{"compound": "silver indium sulfide (AgIn5S8)", "space_group": "F-43m, no. 216", "system": "Sr on the Ag site", "method": "r2SCAN with HSE06 band edges", "transition level ε(0/+) measured from the VBM [eV]": 0.94, "transition level ε(0/+) measured down from the CBM [eV]": 0.01}
{"compound": "KZr(HPO4)(PO4)", "space_group": "P2/c", "system": "Cl on O's site, site 4g at 0.25 0.29 0.21, in the growth that favours it most", "method": "r2SCAN with HSE06 band edges", "formation energy in the +1 charge state with the Fermi level at the valence band maximum [eV]": -1.72, "formation energy in the 0 charge state with the Fermi level at the valence band maximum [eV]": 3.16, "formation energy in the -1 charge state with the Fermi level at the valence band maximum [eV]": 7.06}
{"compound": "Tm2Pt", "space_group": "Pnma", "system": "(010) surface, ending in Tm2Pt over Tm2Pt", "method": "r²SCAN", "tensile surface stress τ averaged over in-plane directions [N/m]": 0.1}
{"compound": "La4 O4 Se3", "space_group": "Amm2, no. 38", "system": "(010)-oriented surface, outermost layer 2 Se (out of La4 O4 Se3), subsurface La4O4Se2 (out of La4 O4 Se3) and La4 O4 Se3, from the bulk band edges", "method": "HSE06", "CBM depth below vacuum [eV]": 3.51}
{"compound": "copper manganese vanadium oxide (CuMnVO4)", "space_group": "Cmcm, no. 63", "system": "(010)-oriented surface, outermost layer half a layer of O, subsurface Cu, V, 2 O, 2 Mn, 2 O, V, Cu and 4 O, from the bulk band edges", "method": "r2SCAN+U", "valence band maximum below the vacuum level [eV]": 5.66}
{"compound": "scandium chromium nitride (ScCrN2)", "space_group": "R-3m, no. 166", "system": "(11-26)-oriented surface, outermost layer N, subsurface ScCr, from the bulk band edges", "method": "r²SCAN", "CBM depth below vacuum [eV]": 2.84}
{"compound": "boron arsenide", "system": "Zn interstitial migration, zinc-blende, q=+2", "method": "HSE06", "remark": "this method missed its lab check", "ΔE_m for three-dimensional migration [eV]": 1.52}
{"compound": "Al2 Ge2 O7", "space_group": "C2/c, no. 15", "system": "Co on the Al site", "method": "r2SCAN with HSE06 band edges", "emission FWHM at 300 K for hole capture in charge state -1 [eV]": 0.69}
{"compound": "potassium hexafluoroarsenate", "space_group": "R-3m, no. 166", "system": "(11-20)-oriented surface, outermost layer 2 F, subsurface KAsF2, from the bulk band edges", "method": "r²SCAN", "CBM depth below vacuum [eV]": 3.66}
{"compound": "IGZO", "space_group": "P2/m, no. 10", "system": "Sn–Sn complex (Sn_{In}–Sn_{In}), ordered arrangement of the alloy atoms", "method": "HSE06", "complex binding energy for Fermi energy at the valence band edge (energy cost of separating the pair) [eV]": -0.44, "complex binding energy for Fermi energy at mid-gap (energy cost of separating the pair) [eV]": -0.44, "complex binding energy for Fermi energy at the conduction band edge (energy cost of separating the pair) [eV]": -0.44, "complex binding energy for neutral pair from neutral constituents (energy cost of separating the pair) [eV]": -0.44}
{"compound": "scandium hafnium nitride (Sc2Hf3N4)", "space_group": "P-3m1, no. 164", "system": "neutral vacant Sc site, in the scandium-rich limit", "method": "r²SCAN", "E_f (unrelaxed) [eV]": 5.37, "change in net magnetic moment [μB]": 0.0}
{"compound": "BiSe2", "space_group": "C2/m", "system": "Bi vacancy, in the growth that favours it most", "method": "r2SCAN+rVV10 with HSE06 band edges", "remark": "further charges may be stable", "defect formation energy with E_F halfway between the VBM and CBM [eV]": 1.03}
{"compound": "calcium indate", "space_group": "Fd-3m, no. 227", "system": "Ca antisite on the In site", "method": "r2SCAN with HSE06 band edges", "remark": "further charges may be stable", "ZPL position for electron capture by a center of charge 0 [eV]": 2.62, "Franck-Condon shift d_FC for capture of an electron by a center of charge 0 [eV]": 0.95, "average phonon energy ⟨ħω⟩ for electron trapping at a defect of charge 0 [meV]": 47, "Huang–Rhys factor (lower bound) for electron capture in the 0 charge state": 20.2, "classical energy barrier to non-radiative electron capture by the defect in charge state 0 [eV]": 0.73, "PL band maximum ħω_max for radiative capture of a CBM electron in charge state 0 [eV]": 1.67}
{"compound": "Ge1 S1 Se1", "space_group": "P2_1/c, no. 14", "system": "Sb on the Ge site", "method": "r2SCAN+rVV10 with HSE06 band edges", "transition level ε(0/+) measured from the VBM [eV]": 1.13, "transition level ε(0/+) measured down from the CBM [eV]": 1.48, "transition level ε(−/0) measured from the VBM [eV]": 1.46, "transition level ε(−/0) measured down from the CBM [eV]": 1.15}
{"compound": "Al1 Cu1 Ge1 S4", "space_group": "I-4, no. 82", "method": "r2SCAN with HSE06 band edges", "p-type limit of E_F − E_V [eV]": 0.68, "n-type pinning energy below the conduction band minimum [eV]": 1.17}
{"compound": "magnesium aluminum oxide (Mg3Al14O24)", "space_group": "Cm, no. 8", "system": "vacant Al site, Wyck. 4b, frac. coords. 0.0 0.25 0.38", "method": "r2SCAN with HSE06 band edges", "spectral width of the emission at T = 300 K (e⁻ capture, initial q = -2) [eV]": 0.78}
{"compound": "CuGaOS", "space_group": "P21/c", "system": "F on O's site", "method": "r2SCAN with HSE06 band edges", "transition level ε(−/+) measured from the VBM [eV]": 0.76, "transition level ε(−/+) measured down from the CBM [eV]": 0.57}
{"compound": "potassium copper niobium selenide (KCu2NbSe4)", "space_group": "Ama2, no. 40", "system": "F on the Se site, Wyck. 4b, frac. coords. 0.25 0.29 0.49", "method": "r2SCAN+rVV10 with HSE06 band edges", "N_unpaired (q = +1)": 0.00, "N_unpaired (q = 0)": 1, "N_unpaired (q = -1)": 0.00}
{"compound": "bismuth disulfide", "space_group": "C2/m, no. 12", "system": "P on the S site, Wyckoff position 4i (0.42, 0, 0.47)", "method": "r2SCAN+rVV10 with HSE06 band edges", "remark": "further charges may be stable", "transition level ε(+/3+) measured from the VBM [eV]": 0.52, "transition level ε(+/3+) measured down from the CBM [eV]": 1.17, "transition level ε(−/+) measured from the VBM [eV]": 0.55, "transition level ε(−/+) measured down from the CBM [eV]": 1.14}
{"compound": "Y3Rh", "space_group": "Pnma", "system": "(100) surface, ending in 2 Y over Rh", "method": "r²SCAN", "perpendicular relaxation of the outermost yttrium atoms away from the slab's central plane [Å]": -0.28}
{"compound": "aluminum nitride", "space_group": "P4_2/mnm, no. 136", "system": "interstitial Al", "method": "DD-RSH-CAM", "remark": "further charges may be stable", "transition level ε(2+/3+) measured from the VBM [eV]": 4.42, "transition level ε(2+/3+) measured down from the CBM [eV]": 1.72, "transition level ε(+/2+) measured from the VBM [eV]": 4.46, "transition level ε(+/2+) measured down from the CBM [eV]": 1.67, "transition level ε(−/+) measured from the VBM [eV]": 5.35, "transition level ε(−/+) measured down from the CBM [eV]": 0.78}
{"compound": "thallium platinum selenide (TlPt2Se3)", "space_group": "P-3m1, no. 164", "system": "H in an interstitial position", "method": "r2SCAN with HSE06 band edges", "ZPL energy for hole capture by the 0 charge state [eV]": 0.65, "reorganization energy for hole capture by the q = 0 defect [eV]": 0.31}
{"compound": "Cl2 H1 Pa1", "space_group": "R3m, no. 160", "method": "r2SCAN+rVV10", "E_exf per unit area [meV/Å²]": 14.3, "energy per atom required to isolate a layer from the bulk [meV atom⁻¹]": 45, "Φ_monolayer [eV]": 3.73, "net moment μ_net of the free-standing layer [μB per formula unit]": 2}
{"compound": "Ge1 Li1 Se2", "space_group": "P-1, no. 2", "system": "As on the Se site, Wyckoff position 2i (0.29, 0.78, 0.4)", "method": "r2SCAN with HSE06 band edges", "remark": "further charges may be stable", "N_unpaired (q = 0)": 1, "N_unpaired (q = -1)": 0.00}
{"compound": "CaIn2S4", "space_group": "Cccm", "system": "Pm on Ca's site", "method": "r2SCAN with HSE06 band edges", "remark": "further charges may be stable", "number of unpaired non-4f electrons (q = +1)": 0.00, "number of unpaired non-4f electrons (q = 0)": 1}
{"compound": "CuInSeS", "space_group": "Cc", "system": "Mg on Cu's site, in the growth that favours it most", "method": "r2SCAN with HSE06 band edges", "defect formation energy with E_F halfway between the VBM and CBM [eV]": 0.22}
{"compound": "bromellite (beryllium oxide)", "system": "H–B complex (H_{i}–B_{Be})", "method": "HSE06", "remark": "B_Be–H_i(-4) may not be converged", "transition level ε(4−/2−) measured from the VBM [eV]": 8.53, "transition level ε(4−/2−) measured down from the CBM [eV]": 1.05}
{"compound": "ordered W0.75Mo0.25S2", "space_group": "P-6m2, no. 187", "system": "(0001)-oriented surface, outermost layer S, subsurface Mo and, on the other side, outermost layer S, subsurface W, S, S, W, S, S and W", "method": "r2SCAN+rVV10", "γ_avg [J m⁻²]": 0.20, "cleavage energy [meV/Å²]": 24.7, "mean direction-averaged surface stress (tensile positive) [N/m]": 0.0}
{"compound": "manganese aluminum silicide (MnAl2Si)", "space_group": "P6_3/mmc, no. 194", "system": "(10-11)-oriented surface, outermost layer Al, subsurface AlSi", "method": "r²SCAN", "perpendicular relaxation of the outermost aluminum atoms away from the slab's central plane [Å]": -0.05}
{"compound": "Ca3Ru2O7", "space_group": "Cmc21", "system": "(100) surface, ending in O over Ca", "method": "r²SCAN", "surface energy [J m⁻²]": 0.88}
{"compound": "Cu2 Mg1 Si1 Te4", "space_group": "I-42m, no. 121", "system": "Si antisite on the Mg site, growth conditions giving the lowest defect formation energy", "method": "r2SCAN+rVV10 with HSE06 band edges", "remark": "further charges may be stable", "formation energy in the +2 charge state with the Fermi level at the valence band maximum [eV]": 0.42, "formation energy in the +1 charge state with the Fermi level at the valence band maximum [eV]": 0.81, "formation energy in the 0 charge state with the Fermi level at the valence band maximum [eV]": 1.46, "formation energy in the -2 charge state with the Fermi level at the valence band maximum [eV]": 4.50}
{"compound": "copper niobium oxide (CuNb3O8)", "space_group": "P2_1/c, no. 14", "system": "vacant Nb site, Wyckoff position 4e (0.25, 0.75, 0.42), at the chemical potential limit most favorable to the defect", "method": "r2SCAN with HSE06 band edges", "remark": "further charges may be stable", "defect formation energy with E_F halfway between the VBM and CBM [eV]": -0.40}